DFT results

3C-carborundum, V_{Si}-Sn_{Si} complex, in the most stable geometry along its diffusion pathway | DFT-r2SCAN (remark: not checked against measurements) | relaxation volume for q = +1, EF at the VBM: -1.7 Å3 | trace of the relaxation volume tensor for q = +1, EF at the CBM: -2.2 Å3
aluminium nitride, Zr_{Al}-Si_{Al} complex, lowest-energy structure taken separately for each charge | DFT-HSE06 (remark: the pair may not be bound; not checked against measurements) | relaxation volume for q = +2, EF at the VBM: 5.3 Å3 | trace of the relaxation volume tensor for q = +2, EF at the CBM: 19.3 Å3 | dE_f/dε_∥ ((001) biaxial strain, tension positive, charge state +2, EF = E_VBM): 29 meV/% | dE_f/dε for uniaxial stress ∥ [100] (ε > 0 in tension, q = +2, EF = E_VBM, min. over orientations): -7 meV/% | strain coefficient of the formation energy (tension positive) for uniaxial loading along [100] with free lateral relaxation, most positive over orientations, charge +2, Fermi level at EV: 20 meV/%
monoclinic hafnium dioxide in P21/c, No. 14, Li_{i}-Ti_{Hf} complex, lowest-energy structure taken separately for each charge | DFT-HSE06 (remark: not checked against measurements) | relaxation volume for q = -1, EF at the VBM: 3.2 Å3 | trace of the relaxation volume tensor for q = -1, EF at the CBM: 3.2 Å3
BN in F-43m, interstitial Br, in the lowest form on its migration path | DFT-HSE06 (remark: not checked against measurements) | relaxation volume for q = +1, EF at the VBM: 23.1 Å3 | trace of the relaxation volume tensor for q = +1, EF at the CBM: 23.6 Å3
α-Al2O3 in R-3c, F on O's site next to Hf on Al's site, in its lowest form at each charge | DD-r2SCAN (remark: not checked against measurements) | relaxation volume for q = +1, EF at the VBM: 13.3 Å3 | trace of the relaxation volume tensor for q = +1, EF at the CBM: 21.3 Å3
VSi2 in P6222, F migration by the interstitial mechanism, at the highest saddle for diffusion along [001], F next to 2 Si and 1 V | DFT-r2SCAN (remark: rough, from a coarse k-mesh) | defect relaxation volume: 14.2 Å3
cadmium(II) telluride, V_{Cd}-Na_{Cd} complex, lowest-energy structure taken separately for each charge | DFT-r2SCAN (remark: the pair may not be bound; not checked against measurements) | relaxation volume for q = -3, EF at the VBM: -21.0 Å3 | trace of the relaxation volume tensor for q = -3, EF at the CBM: -59.3 Å3 | biaxial strain coefficient of the defect formation energy ((001) plane, tensile positive), lowest value over all orientations, charge state -3, Fermi energy at the valence-band edge: 33 meV/% | largest (most positive) strain derivative of the formation energy among defect orientations, (001) biaxial tension, charge state -3, Fermi level at the valence band maximum: 39 meV/% | dE_f/dε for uniaxial stress ∥ [110] (ε > 0 in tension, q = -3, EF = E_VBM, min. over orientations): 15 meV/% | strain coefficient of the formation energy (tension positive) for uniaxial loading along [110] with free lateral relaxation, most positive over orientations, charge -3, Fermi level at EV: 20 meV/%
aluminium arsenide, Te_{As}-C_{As} complex, lowest-energy structure taken separately for each charge | DD-r2SCAN (remark: not checked against measurements) | relaxation volume in charge state 0: -18.0 Å3 | lowest (most negative or least positive) strain derivative of the formation energy among defect orientations, (001) biaxial tension, q = 0: 83 meV/% | (dE_f/dε_∥)_max over orientations, (001) biaxial strain, tension positive, q = 0: 96 meV/% | minimum ∂E_form/∂ε over orientations, uniaxial tension along [110] with lateral relaxation, charge state 0: 33 meV/% | strain derivative of the defect formation energy for uniaxial stress along [110] (tensile strain positive), charge state 0, maximum over defect orientations: 48 meV/%